Simulation summary

Crystal	Space group	Case	Method	Density of states within about 0.2 eV of the Fermi energy [states/eV per atom]	Mean Fermi velocity ⟨vF⟩ [10⁵ m/s]
orthorhombic AgSb2Au	Cmmm, No. 65	pressurized to 4.5 GPa	r²SCAN+D3(BJ)	0.359	13.00